Calculated properties

r2SCAN run on Ta4In (001) [I4/m], 6.9 Å slab finished: mean nearest-neighbor separation = 2.709 Å, distance between the top and bottom atomic planes of the slab = 5.550 Å, shortest interatomic distance = 2.632 Å